Simulation summary

[DFT-PBEsol] monoclinic In2Au2Ag2Ba3 (Cm): average volume per atom = 28.3 Å^3/atom